Simulation summary

1. RbMn2Cl6 (space group I-4m2): r2SCAN+U calculated VBM–CBM gap 0.00 eV